Relaxed structures from a DFT study of F on C's site next to Ti on Si's site in SiC (P63mc)

They can include metastable forms and reference structures, such as a clean host or a free molecule. Learned potentials proposed many of the starting structures, and made any amorphous part.

A periodic cell (C199FSi199Ti, net moment 1 μB), relaxed in HSE06:
400
Lattice="15.3642 0 0 -7.6821 13.3058 0 0 0 20.1129" pbc="T T T"
Si 6.144 0.002 -0.001
Si 6.144 5.324 -0.001
Si -1.538 7.985 0
Si 1.535 7.985 -0.001
Si 10.752 7.985 -0.001
Si -3.074 10.646 0
Si -0.002 10.646 0
C 12.263 0.009 1.841
C 1.55 2.679 1.844
C 13.806 2.682 1.841
C 6.137 10.624 1.844
C 3.081 0.008 1.859
C 6.14 0.003 1.886
C 9.207 0.004 1.877
C 15.354 0.006 1.873
C 4.607 2.665 1.882
C 7.677 2.664 1.884
C 10.747 2.666 1.875
C -0.001 5.328 1.878
C 3.072 5.326 1.884
C 6.143 5.324 1.885
C 9.214 5.325 1.884
C 12.282 5.331 1.877
C -1.54 7.987 1.886
C 1.534 7.985 1.885
C 4.606 7.983 1.884
C 7.678 7.984 1.882
C 10.75 7.988 1.886
C -3.078 10.648 1.888
C -0.005 10.647 1.886
C 3.068 10.643 1.878
C 9.216 10.634 1.859
Si -0.005 1.837 2.417
Si -6.117 12.403 2.444
Si 6.089 12.393 2.417
Si 3.07 1.779 2.5
Si 6.142 1.777 2.514
Si 9.213 1.777 2.511
Si 12.283 1.779 2.492
Si 1.536 4.443 2.509
Si 4.607 4.438 2.514
Si 7.679 4.438 2.514
Si 10.75 4.439 2.511
Si -1.545 4.451 2.498
Si -3.078 7.102 2.514
Si -0.003 7.1 2.514
Si 3.07 7.099 2.515
Si 6.142 7.098 2.514
Si 9.215 7.098 2.514
Si -4.614 9.759 2.515
Si -1.541 9.761 2.517
Si 1.532 9.759 2.514
Si 4.603 9.755 2.509
Si 7.677 9.758 2.5
Si -3.076 12.423 2.515
Si -0.007 12.421 2.514
Si 3.055 12.419 2.498
C -0.006 1.839 4.273
C -6.142 12.417 4.326
C 6.087 12.392 4.273
C 3.065 1.776 4.396
C 6.14 1.776 4.406
C 9.215 1.776 4.402
C 12.289 1.776 4.384
C 1.533 4.432 4.407
C 4.606 4.436 4.406
C 7.679 4.437 4.405
C 10.752 4.438 4.402
C -1.544 4.452 4.383
C -3.081 7.106 4.406
C -0.003 7.1 4.405
C 3.071 7.098 4.407
C 6.144 7.099 4.406
C 9.214 7.101 4.406
C -4.626 9.771 4.412
C -1.545 9.763 4.408
C 1.532 9.759 4.405
C 4.611 9.762 4.407
C 7.677 9.764 4.396
C -3.093 12.427 4.412
C -0.012 12.422 4.406
C 3.055 12.418 4.383
Si 15.324 0.023 4.5
Si 3.047 0.012 5.028
Si 6.134 0.003 5.03
Si 9.21 0.001 5.025
Si -1.541 2.679 5
Si 1.528 2.651 5.017
Si 4.604 2.662 5.027
Si 7.68 2.663 5.027
Si 10.755 2.662 5.023
Si -3.077 5.329 5.025
Si -0.005 5.325 5.026
Si 3.069 5.322 5.029
Si 6.144 5.324 5.028
Si 9.217 5.324 5.027
Si -1.541 7.987 5.028
Si 1.534 7.986 5.029
Si 4.608 7.987 5.029
Si 7.679 7.988 5.027
Si 10.747 7.992 5.03
Si -0.005 10.647 5.028
Si 3.069 10.648 5.026
Si -3.083 10.651 5.033
Si 6.151 10.658 5.017
Si 9.196 10.662 5.028
Si 4.592 13.302 5
F 15.169 0.113 6.104
C 6.131 0 6.916
C 9.21 0.001 6.912
C 1.518 2.621 6.917
C -1.515 2.717 6.868
C 4.603 2.656 6.915
C 7.681 2.661 6.913
C 10.76 2.658 6.908
C -3.077 5.33 6.912
C 0.008 5.331 6.914
C 3.07 5.317 6.915
C 6.146 5.323 6.914
C 9.218 5.324 6.913
C -4.616 7.996 6.916
C -1.538 7.986 6.914
C 1.537 7.984 6.914
C 4.613 7.989 6.915
C 7.684 7.992 6.915
C -3.078 10.648 6.92
C -0.002 10.646 6.914
C 3.07 10.634 6.914
C -6.165 10.685 6.927
C 6.172 10.681 6.917
C -4.654 13.303 6.927
C 4.572 13.26 6.868
Si 4.59 0.884 7.548
Si 7.678 0.886 7.541
Si 10.771 0.877 7.53
Si -0.001 3.548 7.537
Si 3.063 3.533 7.543
Si 6.144 3.546 7.542
Si 9.225 3.545 7.539
Si 12.309 3.54 7.53
Si -1.535 6.209 7.54
Si 1.537 6.212 7.543
Si 4.611 6.209 7.544
Si 7.683 6.212 7.542
Si 10.754 6.214 7.541
Si -3.074 8.873 7.545
Si 0 8.871 7.542
Si 3.071 8.869 7.543
Si 6.154 8.887 7.543
Si 9.212 8.889 7.548
Si -1.538 11.532 7.545
Si 1.538 11.531 7.54
Si 4.609 11.534 7.537
Ti 14.002 0.787 7.616
Si -4.612 11.534 7.56
Si 1.52 0.862 7.702
Si 7.696 11.559 7.702
C 4.618 0.882 9.442
C 7.69 0.885 9.434
C 10.771 0.879 9.431
C 0.011 3.543 9.441
C 3.076 3.547 9.437
C 6.149 3.546 9.434
C 9.226 3.544 9.432
C 12.307 3.539 9.431
C -1.531 6.206 9.434
C 1.54 6.209 9.435
C 4.613 6.208 9.435
C 7.686 6.208 9.434
C 10.761 6.205 9.434
C -3.068 8.868 9.437
C 0.004 8.869 9.435
C 3.076 8.868 9.435
C 6.149 8.869 9.437
C 9.227 8.866 9.442
C -1.532 11.529 9.437
C 1.542 11.529 9.434
C 4.619 11.525 9.441
C -4.605 11.53 9.455
C 1.582 0.893 9.559
C 13.86 0.869 9.591
C 7.7 11.49 9.559
Si 10.767 2.655 10.049
Si -1.522 2.663 10.083
Si 1.549 2.674 10.095
Si 4.613 2.659 10.058
Si 7.688 2.659 10.053
Si -3.065 5.315 10.052
Si 0.005 5.32 10.058
Si 3.076 5.322 10.056
Si 6.15 5.321 10.055
Si 9.224 5.319 10.053
Si -4.601 7.976 10.058
Si -1.531 7.98 10.056
Si 1.54 7.982 10.056
Si 4.612 7.981 10.056
Si 7.686 7.982 10.058
Si -6.122 10.621 10.107
Si -3.065 10.64 10.064
Si 0.006 10.643 10.056
Si 3.078 10.642 10.058
Si 6.141 10.628 10.095
Si -7.649 13.287 10.139
Si -4.577 13.298 10.107
Si -1.526 13.303 10.058
Si 1.547 13.304 10.052
Si 4.615 13.294 10.083
C 4.613 2.659 11.945
C 7.687 2.659 11.94
C 10.762 2.658 11.939
C -3.067 5.32 11.941
C 0.005 5.323 11.946
C 3.076 5.321 11.943
C 6.149 5.321 11.941
C 9.223 5.32 11.94
C -4.603 7.98 11.945
C -1.531 7.981 11.943
C 1.54 7.982 11.943
C 4.612 7.982 11.943
C 7.687 7.982 11.945
C 0.005 10.642 11.943
C 3.075 10.641 11.946
C -1.529 13.303 11.945
C 1.542 13.303 11.941
C -1.529 2.669 11.968
C 1.542 2.669 11.973
C -6.127 10.634 11.981
C -3.064 10.64 11.951
C 6.142 10.637 11.973
C -7.663 13.295 12.009
C -4.59 13.295 11.981
C 4.607 13.296 11.968
Si 0.006 1.775 12.596
Si 3.08 1.773 12.585
Si 6.151 1.772 12.571
Si 9.224 1.772 12.567
Si 12.296 1.772 12.577
Si -1.532 4.439 12.581
Si 1.54 4.441 12.583
Si 4.613 4.434 12.57
Si 7.686 4.433 12.568
Si 10.76 4.432 12.567
Si -3.067 7.092 12.57
Si 0.004 7.096 12.571
Si 3.076 7.095 12.57
Si 6.149 7.094 12.57
Si 9.224 7.093 12.571
Si -4.594 9.748 12.589
Si -1.529 9.754 12.573
Si 1.54 9.755 12.571
Si 4.607 9.752 12.583
Si 7.687 9.753 12.585
Si -6.128 12.409 12.608
Si -3.057 12.411 12.589
Si 0.007 12.417 12.57
Si 3.072 12.413 12.581
Si 6.148 12.414 12.596
C 0.004 1.776 14.481
C 3.078 1.773 14.473
C 6.149 1.772 14.462
C 9.221 1.772 14.46
C 12.293 1.774 14.467
C -1.533 4.439 14.47
C 1.539 4.44 14.472
C 4.612 4.435 14.462
C 7.685 4.434 14.461
C 10.758 4.435 14.46
C -3.069 7.095 14.462
C 0.003 7.097 14.463
C 3.074 7.096 14.462
C 6.147 7.095 14.462
C 9.222 7.095 14.462
C -4.6 9.752 14.476
C -1.531 9.755 14.465
C 1.538 9.756 14.463
C 4.607 9.754 14.472
C 7.686 9.755 14.473
C -6.135 12.413 14.49
C -3.063 12.414 14.476
C 0.003 12.417 14.462
C 3.071 12.415 14.47
C 6.146 12.415 14.481
Si 9.219 -0.001 15.083
Si 12.29 -0.001 15.086
Si -1.536 2.664 15.086
Si 1.541 2.664 15.089
Si 4.614 2.661 15.084
Si 7.685 2.66 15.081
Si 10.756 2.661 15.08
Si -3.071 5.323 15.083
Si 0.002 5.326 15.087
Si 3.076 5.324 15.084
Si 6.148 5.321 15.082
Si 9.221 5.321 15.081
Si -4.604 7.979 15.087
Si -1.533 7.982 15.084
Si 1.538 7.983 15.083
Si 4.61 7.98 15.084
Si 7.685 7.98 15.084
Si -6.139 10.638 15.093
Si -3.065 10.64 15.092
Si 0.003 10.643 15.084
Si 3.071 10.642 15.087
Si 6.146 10.64 15.089
Si -7.678 13.304 15.091
Si -4.6 13.304 15.093
Si -1.53 13.304 15.087
C 0.001 0 16.973
C 3.078 0.001 16.975
C 6.149 0 16.971
C 9.216 0 16.968
C 12.288 0.001 16.969
C -1.539 2.664 16.969
C 1.54 2.664 16.972
C 4.613 2.663 16.968
C 7.682 2.662 16.968
C 10.752 2.663 16.963
C -3.074 5.325 16.968
C 0 5.326 16.97
C 3.075 5.325 16.968
C 6.146 5.322 16.969
C 9.219 5.322 16.968
C -4.608 7.982 16.971
C -1.536 7.984 16.971
C 1.537 7.984 16.97
C 4.608 7.981 16.968
C 7.683 7.98 16.968
C -6.143 10.641 16.975
C -3.07 10.643 16.975
C 0 10.645 16.971
C 3.07 10.643 16.97
C 6.145 10.641 16.972
Si 1.538 0.888 17.593
Si 4.614 0.89 17.596
Si 7.682 0.889 17.598
Si 10.749 0.891 17.589
Si 13.826 0.889 17.59
Si 6.148 3.55 17.597
Si 9.217 3.55 17.595
Si 0 3.552 17.591
Si 3.078 3.552 17.592
Si 12.286 3.552 17.589
Si -1.537 6.211 17.598
Si 1.538 6.211 17.597
Si 4.61 6.209 17.598
Si 7.682 6.208 17.597
Si 10.754 6.21 17.598
Si -3.072 8.87 17.601
Si 0 8.871 17.599
Si 3.073 8.869 17.597
Si 6.145 8.864 17.592
Si 9.219 8.865 17.596
Si -4.606 11.53 17.597
Si -1.535 11.532 17.601
Si 1.535 11.532 17.598
Si 4.606 11.53 17.591
Si 7.682 11.53 17.593
C 1.536 0.89 19.482
C 4.613 0.892 19.484
C 7.678 0.89 19.489
C 10.743 0.894 19.476
C 13.822 0.891 19.478
C -0.002 3.553 19.479
C 3.08 3.555 19.478
C 6.146 3.551 19.489
C 9.213 3.552 19.487
C 12.28 3.556 19.476
C -1.539 6.212 19.489
C 1.537 6.212 19.488
C 4.609 6.21 19.49
C 7.68 6.209 19.489
C 10.75 6.212 19.489
C -3.075 8.872 19.493
C -0.002 8.872 19.491
C 3.071 8.87 19.488
C 6.144 8.862 19.478
C 9.216 8.866 19.484
C -4.609 11.532 19.486
C -1.538 11.534 19.493
C 1.533 11.533 19.489
C 4.604 11.531 19.479
C 7.68 11.531 19.482
Si 3.078 0.005 20.092
Si 9.212 0.003 20.106
Si 12.276 0.006 20.081
Si 15.36 0.003 20.088
Si 1.544 2.672 20.083
Si 4.611 2.665 20.107
Si 7.679 2.664 20.11
Si 10.748 2.666 20.103
Si 13.815 2.672 20.081
Si -0.001 5.326 20.106
Si 3.073 5.325 20.109
Si 9.215 5.324 20.11
Si 12.286 5.327 20.106
Si 4.607 7.983 20.109
Si 7.68 7.981 20.107
Si 3.069 10.644 20.106
Si 6.14 10.633 20.083
Si 9.217 10.638 20.092

A periodic cell (C199FSi199Ti, charge +3), relaxed in DD-r2SCAN (15.1% exact exchange):
400
Lattice="15.3472 0 0 -7.6736 13.2911 0 0 0 20.0951" pbc="T T T"
Si 6.139 0 -0.002
Si 9.207 0 -0.002
Si 7.674 2.658 -0.002
Si 7.673 7.975 -0.001
Si -3.069 10.633 -0.002
Si 0 10.634 -0.002
C 0 -0.001 1.883
C 3.07 -0.001 1.882
C 6.139 0 1.884
C 9.208 0 1.884
C 12.278 0 1.885
C -1.536 2.658 1.883
C 1.536 2.658 1.883
C 4.606 2.659 1.882
C 7.674 2.659 1.884
C 10.743 2.659 1.885
C -3.071 5.318 1.883
C 0 5.319 1.882
C 3.072 5.318 1.881
C 6.139 5.317 1.884
C 9.208 5.317 1.884
C -4.605 7.975 1.884
C -1.536 7.977 1.881
C 1.536 7.977 1.882
C 4.605 7.975 1.884
C 7.673 7.975 1.884
C -6.139 10.633 1.884
C -3.07 10.633 1.884
C 0 10.634 1.884
C 3.07 10.634 1.884
C 6.139 10.633 1.884
Si -0.001 1.769 2.491
Si 3.076 1.769 2.494
Si 6.141 1.771 2.506
Si 9.206 1.771 2.507
Si 12.274 1.771 2.499
Si -1.539 4.433 2.492
Si 1.539 4.434 2.489
Si 4.607 4.432 2.504
Si 7.674 4.431 2.508
Si 10.74 4.432 2.505
Si -3.071 7.092 2.504
Si 0 7.098 2.494
Si 3.071 7.092 2.505
Si 6.14 7.09 2.508
Si 9.207 7.089 2.508
Si -4.604 9.747 2.507
Si -1.535 9.75 2.506
Si 4.604 9.747 2.508
Si 7.673 9.746 2.508
Si 1.535 9.75 2.506
Si -6.138 12.402 2.504
Si -3.068 12.404 2.507
Si 0 12.405 2.508
Si 3.067 12.404 2.507
Si 6.138 12.402 2.506
C 0 1.771 4.4
C 3.08 1.767 4.395
C 6.14 1.771 4.401
C 9.207 1.771 4.401
C 12.273 1.77 4.407
C -1.536 4.433 4.399
C 1.538 4.434 4.392
C 4.605 4.431 4.401
C 7.674 4.43 4.402
C 10.742 4.431 4.402
C -3.07 7.091 4.4
C 0 7.104 4.393
C 3.07 7.09 4.402
C 6.139 7.089 4.402
C 9.208 7.089 4.402
C -4.604 9.747 4.401
C -1.535 9.749 4.401
C 1.534 9.75 4.401
C 4.604 9.748 4.402
C 7.673 9.747 4.402
C -6.138 12.405 4.4
C -3.069 12.405 4.402
C -0.001 12.405 4.402
C 3.068 12.405 4.401
C 6.139 12.405 4.402
Si 6.14 -0.001 5.017
Si 9.206 -0.001 5.018
Si 1.554 2.652 4.953
Si 4.615 2.66 5.012
Si 7.674 2.659 5.017
Si 10.732 2.66 5.014
Si 13.801 2.653 4.964
Si 0.002 5.342 4.953
Si 3.079 5.323 5.009
Si 6.142 5.32 5.017
Si 9.205 5.319 5.018
Si 12.268 5.324 5.009
Si -1.541 7.983 5.013
Si 1.54 7.984 5.013
Si 4.608 7.977 5.017
Si 7.673 7.975 5.019
Si 10.739 7.977 5.016
Si -3.071 10.633 5.017
Si 0 10.635 5.018
Si 3.069 10.633 5.017
Si 6.139 10.629 5.018
Si 9.208 10.629 5.016
Si -4.601 13.283 5.013
Si 4.6 13.281 5.014
Si 7.675 13.279 5.008
C 3.068 0.003 6.907
C 6.138 -0.001 6.907
C 9.206 -0.001 6.906
C 1.549 2.656 6.9
C 4.605 2.657 6.905
C 7.672 2.656 6.905
C 10.738 2.655 6.903
C -3.072 5.322 6.905
C 0.003 5.337 6.892
C 3.072 5.318 6.91
C 6.139 5.317 6.907
C 9.208 5.316 6.908
C -4.605 7.976 6.905
C -1.534 7.975 6.906
C 1.534 7.977 6.904
C 4.604 7.976 6.907
C 7.673 7.975 6.907
C -6.138 10.632 6.905
C -3.07 10.634 6.906
C -0.001 10.633 6.906
C 3.067 10.633 6.905
C 6.138 10.634 6.908
C -7.669 13.287 6.905
C 4.598 13.289 6.902
C -1.536 2.658 6.958
Si 0.015 3.56 7.118
Si 13.808 0.837 7.523
Si 1.535 0.87 7.513
Si 4.61 0.883 7.529
Si 7.672 0.885 7.534
Si 10.734 0.881 7.534
Si 6.146 3.547 7.528
Si 9.199 3.546 7.534
Si 3.093 3.554 7.516
Si 12.233 3.565 7.522
Si -1.552 6.215 7.518
Si 1.555 6.22 7.518
Si 4.615 6.21 7.533
Si 7.674 6.205 7.534
Si 10.731 6.212 7.534
Si -3.075 8.864 7.53
Si -0.001 8.867 7.531
Si 3.074 8.866 7.53
Si 6.141 8.86 7.534
Si 9.206 8.859 7.533
Si -4.605 11.513 7.528
Si -1.535 11.519 7.533
Si 1.533 11.519 7.534
Si 4.6 11.51 7.535
Si 7.675 11.504 7.534
C 13.8 0.796 9.403
C 1.515 0.895 9.417
C 4.605 0.885 9.426
C 7.669 0.885 9.426
C 10.734 0.881 9.426
C 9.192 3.544 9.426
C 3.086 3.554 9.418
C 6.145 3.55 9.422
C 12.193 3.576 9.407
C -1.536 6.194 9.42
C 1.549 6.213 9.418
C 4.605 6.203 9.425
C 7.673 6.204 9.425
C 10.736 6.212 9.426
C -3.076 8.862 9.423
C -0.002 8.861 9.426
C 3.075 8.862 9.423
C 6.139 8.859 9.425
C 9.206 8.86 9.425
C -4.609 11.514 9.422
C -1.537 11.517 9.426
C 1.531 11.516 9.426
C 4.595 11.505 9.426
C 7.679 11.508 9.426
F 0.076 3.789 9.494
Ti -1.514 2.672 9.967
Si 4.661 2.646 10.058
Si 10.699 2.643 10.061
Si 7.672 2.653 10.054
Si 3.09 5.334 10.067
Si 6.145 5.322 10.053
Si 9.2 5.317 10.052
Si 12.248 5.335 10.069
Si 0.015 5.585 10.138
Si -1.546 8.01 10.057
Si 1.547 8.017 10.056
Si 4.609 7.979 10.052
Si 7.672 7.974 10.051
Si 10.735 7.981 10.054
Si -3.066 10.633 10.053
Si -0.002 10.639 10.052
Si 3.063 10.632 10.053
Si 6.134 10.625 10.052
Si 9.208 10.621 10.055
Si -4.568 13.255 10.061
Si -1.526 13.283 10.053
Si 1.524 13.284 10.052
Si 4.569 13.262 10.06
Si 7.665 13.254 10.071
Si 1.866 2.486 10.183
C 1.533 2.66 11.941
C 4.608 2.657 11.935
C 7.672 2.657 11.933
C 10.736 2.657 11.934
C 0.001 5.315 11.933
C 3.074 5.318 11.933
C 6.14 5.316 11.932
C 9.207 5.317 11.932
C 12.272 5.321 11.936
C -4.606 7.976 11.933
C -1.537 7.975 11.933
C 1.535 7.977 11.933
C 4.605 7.975 11.932
C 7.673 7.974 11.932
C -6.139 10.63 11.933
C -3.071 10.631 11.932
C -0.002 10.632 11.933
C 3.067 10.631 11.933
C 6.138 10.631 11.932
C -4.603 13.287 11.935
C -1.535 13.289 11.934
C 1.532 13.289 11.933
C 4.599 13.285 11.934
C 7.675 13.283 11.936
C 13.811 2.657 11.956
Si -0.009 1.747 12.576
Si 3.108 1.749 12.6
Si 6.15 1.766 12.573
Si 9.201 1.767 12.571
Si 12.256 1.76 12.569
Si -1.556 4.438 12.575
Si 1.554 4.447 12.576
Si 4.616 4.433 12.572
Si 7.674 4.43 12.568
Si 10.731 4.43 12.57
Si -3.078 7.097 12.573
Si -0.001 7.121 12.589
Si 3.076 7.099 12.571
Si 6.141 7.09 12.567
Si 9.205 7.089 12.567
Si -4.605 9.745 12.569
Si 4.603 9.747 12.567
Si 7.672 9.743 12.567
Si -1.536 9.754 12.57
Si 1.534 9.755 12.571
Si -6.137 12.391 12.575
Si -3.06 12.396 12.572
Si 0 12.403 12.569
Si 3.061 12.4 12.571
Si 6.13 12.394 12.571
C 1.534 4.43 14.447
C 0.003 1.77 14.45
C 3.07 1.771 14.462
C 6.139 1.771 14.455
C 9.206 1.771 14.454
C 12.275 1.77 14.451
C -1.535 4.433 14.45
C 4.604 4.43 14.452
C 7.673 4.43 14.452
C 10.742 4.43 14.452
C -3.071 7.09 14.453
C 0 7.089 14.457
C 3.069 7.089 14.452
C 6.138 7.088 14.451
C 9.208 7.088 14.452
C -4.605 9.746 14.453
C -1.536 9.747 14.453
C 1.534 9.747 14.453
C 4.603 9.747 14.452
C 7.673 9.746 14.452
C -6.138 12.403 14.454
C -3.07 12.404 14.454
C -0.001 12.404 14.453
C 3.067 12.404 14.453
C 6.138 12.404 14.452
Si 9.207 -0.001 15.079
Si 1.533 2.658 15.082
Si 4.612 2.661 15.084
Si 7.674 2.659 15.079
Si 10.739 2.658 15.078
Si 13.808 2.657 15.075
Si -0.001 5.318 15.081
Si 3.074 5.319 15.079
Si 6.142 5.318 15.078
Si 9.206 5.318 15.077
Si 12.272 5.319 15.079
Si -1.54 7.978 15.082
Si 1.538 7.979 15.081
Si 4.607 7.976 15.078
Si 7.673 7.974 15.077
Si 10.739 7.975 15.078
Si -3.071 10.631 15.079
Si -0.001 10.634 15.079
Si 3.07 10.632 15.079
Si 6.138 10.63 15.078
Si 9.207 10.628 15.079
Si -4.604 13.282 15.084
Si -1.533 13.289 15.08
Si 4.601 13.287 15.078
Si 7.673 13.284 15.08
C -0.001 0 16.956
C 3.069 0 16.959
C 6.139 0 16.958
C 9.208 0 16.958
C 12.277 0 16.957
C -1.535 2.658 16.953
C 1.534 2.659 16.956
C 4.604 2.658 16.959
C 7.673 2.658 16.958
C 10.742 2.658 16.957
C -3.07 5.316 16.956
C 0 5.316 16.956
C 3.069 5.316 16.956
C 6.139 5.316 16.957
C 9.208 5.316 16.957
C -4.605 7.975 16.957
C -1.535 7.975 16.958
C 1.534 7.975 16.958
C 4.604 7.975 16.956
C 7.673 7.975 16.957
C -6.139 10.633 16.957
C -3.07 10.633 16.958
C -0.001 10.633 16.958
C 3.069 10.633 16.958
C 6.138 10.633 16.957
Si 1.534 0.884 17.586
Si 4.606 0.885 17.587
Si 7.674 0.886 17.587
Si 10.742 0.885 17.586
Si 13.811 0.885 17.584
Si -0.002 3.544 17.584
Si 3.071 3.545 17.586
Si 6.141 3.545 17.587
Si 9.208 3.545 17.587
Si 12.276 3.544 17.584
Si -1.537 6.204 17.585
Si 1.535 6.204 17.585
Si 4.606 6.204 17.585
Si 7.674 6.203 17.586
Si 10.741 6.203 17.586
Si -3.071 8.861 17.587
Si 0 8.862 17.587
Si 3.071 8.862 17.586
Si 6.139 8.861 17.586
Si 9.207 8.86 17.587
Si -4.605 11.517 17.587
Si -1.535 11.519 17.587
Si 1.534 11.519 17.587
Si 4.604 11.518 17.586
Si 7.673 11.517 17.586
C 1.534 0.886 19.474
C 4.604 0.886 19.475
C 7.673 0.886 19.475
C 10.743 0.886 19.475
C 13.812 0.886 19.474
C -0.001 3.544 19.473
C 3.07 3.545 19.474
C 6.139 3.545 19.475
C 9.208 3.545 19.475
C 12.277 3.544 19.473
C -1.535 6.203 19.473
C 1.535 6.203 19.473
C 4.605 6.203 19.474
C 7.674 6.203 19.475
C 10.742 6.203 19.474
C -3.07 8.861 19.474
C 0 8.861 19.474
C 3.07 8.861 19.474
C 6.139 8.861 19.475
C 9.208 8.861 19.475
C -4.605 11.519 19.475
C -1.535 11.519 19.475
C 1.534 11.519 19.475
C 4.604 11.519 19.475
C 7.673 11.519 19.474
Si 12.276 0 20.092
Si 1.535 2.658 20.087
Si 4.606 2.658 20.091
Si 10.742 2.658 20.092
Si 13.811 2.658 20.087
Si -3.071 5.318 20.089
Si -0.001 5.318 20.087
Si 3.071 5.318 20.089
Si 6.14 5.317 20.093
Si 9.207 5.317 20.093
Si -4.605 7.975 20.093
Si -1.536 7.977 20.09
Si 1.536 7.977 20.09
Si 4.605 7.976 20.093
Si -6.139 10.632 20.093
Si 3.069 10.633 20.093
Si 6.138 10.632 20.093
Si -7.674 13.29 20.09
Si -4.603 13.29 20.091
